amorphous SiO₂ surface bearing 4.1 OH groups per nm², reaction O-H* + MoO2Cl2 → O-MoO2Cl* + HCl at a full inhibitor layer of butyltrihydroxysilane (bound by Si(nBu)(OH)3 + H* → SiC4H11O2* + H2O; 2.8 per nm²), A = 1.45 nm² per cell / optB88-vdW//r²SCAN+rVV10 (remark: not checked against measurements; one patch of a glass that a learned potential made; the separated products may be too high; the slab has a lower form) / reaction energy between isolated reactants and isolated products 0.23 eV
the reaction SiBr(CH3)3* → Si(CH3)3* + Br* on Mo(110) / rev-vdW-DF2 (remark: not checked against measurements) / reaction energy with each species adsorbed separately -1.74 eV
elementary step cyclo[C(CC)CCC(CH)CHCH]* → cyclo[C(C)CCC(CC)CHCH]* + H* on the Ru(101̄5) surface / RPBE//rev-vdW-DF2 (remark: not checked against measurements) / reaction energy with each species adsorbed separately 0.19 eV
the reaction cyclo[CH2CH2CHCHCH2CHCHCH]* → cyclo[CH2CHCHCHCH2CHCHCH]* + H* on Al-terminated θ-CuAl2(001) / RPBE//rev-vdW-DF2 (remark: not checked against measurements) / reaction energy with each species adsorbed separately 0.19 eV
Si(100)-(2×1):H with one H per dimer atom, reaction Si-H* + SiHCl3 → Si-SiHCl2* + HCl, A = 1.18 nm² per cell / ωB97M-V//r²SCAN+rVV10 (remark: not checked against measurements) / energy change of reaction from isolated reactants to adsorbed products 0.36 eV / reaction energy between isolated reactants and isolated products 0.55 eV / product desorption energy 0.19 eV
reaction TiBr4* + Si* → TiBr3* + SiBr* on Si-terminated C49-TiSi2(021) (axes a < c < b) / rev-vdW-DF2 (remark: this method puts whole depositions too far uphill; the surface itself rearranges) / reaction energy with each species adsorbed separately -1.34 eV
NH₂(ads) → NH(ads) + H(ads) on Al-terminated RuAl(100) / rev-vdW-DF2 (remark: not checked against measurements) / reaction energy with each species adsorbed separately 0.66 eV
amorphous hydrogenated silicon carbonitride (a-SiCN:H) containing 39 at.% hydrogen (Si₃₆N₂₂C₂₈H₅₄ model), reaction Si-H + H2S → Si-SH + H2 of one molecule with one Si-H bond, single site chosen for low TS energy, bond length: 1.5 Å, attacked Si coordination: 2 H + 1 N + 1 C, leaving H coordination: 1 Si / PBE0-D3(BJ) on r²SCAN+rVV10 geometries (remark: the same calculation in r2SCAN+rVV10 missed its lab check on reaction energies; the glass is a bond-switching model) / E_products − E_reactants (free molecule and empty glass as reactants, byproduct removed to the gas phase) -0.62 eV
Ge(100)-(2×1):Cl with one Cl on each dimer atom, etch step (*Ge)2GeCl2 → the surface without it + GeCl2(g) (GeCl2 leaving; once the site has reacted with 1 HCl), surface area of 1.28 nm² per cell / rev-vdW-DF2//r²SCAN+rVV10 (remark: not checked against measurements; includes the strain of a crowded layer) / reaction energy with the products still adsorbed 0.44 eV
CH₂N* dissociation into CH₂* and N* on the N/Ti-terminated TiN(100) surface / RPBE//rev-vdW-DF2 (remark: not checked against measurements) / reaction energy with each species adsorbed separately 2.34 eV
reaction Ni(cyclo[C(CHCH3)CHCHCHCH])* → Ni* + cyclo[C(CHCH3)CHCHCHCH]* on Ni/Si-terminated NiSi(111) / r²SCAN+rVV10//rev-vdW-DF2 (remark: this method puts whole depositions too far uphill) / reaction energy with each species adsorbed separately 0.54 eV
P2O5-SiO2 glass with an atomic ratio Si:P of 8:1 (model composition Si₃₂P₄O₇₄), reaction Si-O + HCl → Si-Cl + H-O of one molecule with one Si-O bond, attack on Si bonded to 4 O, cleaving one typical 1.63 Å bond to O that bridges 2 Si at 156° / r²SCAN on r²SCAN+rVV10 geometries (remark: the same calculation in r2SCAN+rVV10 missed its lab check on reaction energies; the glass is a bond-switching model) / energy change on reaction, starting from the free gas and the gas-free glass (negative when favoured) 0.91 eV
a-Si₃N₄ with 4.3 NH₂/nm² and 4.3 NH/nm², reaction C6H4N3* + H2O → benzotriazole + OH* at a full inhibitor layer of benzotriazole (bound by benzotriazole + NH2* → C6H4N3* + NH3; 3.4 per nm²), A = 1.16 nm² per cell / ωB97M-V//r²SCAN+rVV10 (remark: r2SCAN+rVV10 missed its lab check on layers' densities and losses; its edge-sharing tetrahedra may be unusually reactive; one patch of a glass that a learned potential made; the slab has a lower form) / energy change of reaction from isolated reactants to adsorbed products -0.78 eV / reaction energy between isolated reactants and isolated products -0.24 eV / product desorption energy 0.54 eV
the reaction CH2C(O)CHC(CH)O* → CH2C(O)CHC(C)O* + H* on Rh(211) / optB88-vdW//rev-vdW-DF2 (remark: not checked against measurements) / reaction energy with each species adsorbed separately -0.18 eV
amorphous HfO₂ surface bearing 6.7 OH groups per nm², reaction [C5H7O2]* + Ru(tmm)(CO)3 → [C5H7O2]Ru(tmm)(CO)2* + CO (Ru(tmm)(CO)3 = tricarbonyl(trimethylenemethane)ruthenium) at a full inhibitor layer of acetylacetone (enol) (bound by Hacac + OH* → C5H7O2* + H2O; 3.3 per nm²), less one molecule per cell,, A = 1.19 nm² per cell / HSE06-D3(BJ)//r²SCAN+rVV10 (remark: not checked against measurements; one patch of a glass that a learned potential made) / energy change of reaction from isolated reactants to adsorbed products 0.80 eV / reaction energy between isolated reactants and isolated products 0.96 eV
SiH₄* ⟶ SiH₃* + H* dissociation on the mixed Ru/Si-terminated (110) facet of RuSi (CsCl type) / r²SCAN+rVV10//rev-vdW-DF2 (remark: not checked against measurements) / reaction energy with each species adsorbed separately 0.05 eV
the reaction cyclo[CH2CHCHCHCHCHCHCH]* → cyclo[CHCHCHCHCHCHCHCH]* + H* on Cu(111) / RPBE//rev-vdW-DF2 (remark: not checked against measurements) / reaction energy with each species adsorbed separately -0.03 eV
the reaction SiH2CH2CHCH2* → SiHCH2CHCH2* + H* on Si-terminated IrSi(011) (axes b < a < c) / rev-vdW-DF2 (remark: not checked against measurements) / reaction energy with each species adsorbed separately -0.20 eV
reaction ScCp2Cl* + H* → ScCpCl* + CpH* on Al/Sc-terminated Al3Sc(111) / rev-vdW-DF2 (remark: this method puts whole depositions too far uphill) / reaction energy with each species adsorbed separately 0.05 eV
reaction Mo((CH3)3CN)(NH2)* → Mo((CH3)3CNH)(NH)* on Mo/N-terminated β-Mo2N(001) / r²SCAN+rVV10//rev-vdW-DF2 (remark: this method puts whole depositions too far uphill; the program warned about an electronic state) / reaction energy with each species adsorbed separately 0.45 eV
In₂O₃ with an amorphous structure, reaction In-O + HF → In-F + H-O of one molecule with one In-O bond, one bond selected for low ETS, r = 2.08 Å, CN(attacked In) = 5 O, CN(leaving O) = 3 In, θ(In–O–In) = 118° and 119° relative to the bond / rev-vdW-DF2 on r²SCAN+rVV10 geometries (remark: the same calculation in r2SCAN+rVV10 missed its lab check on reaction energies; a learned potential made the glass; other bonds change too; the search is unsure in glasses with a metal; the molecule falls apart with no barrier; the attacked bond doesn't fully break; the energy may include a settling of the glass) / energy change on reaction, starting from the free gas and the gas-free glass (negative when favoured) -0.74 eV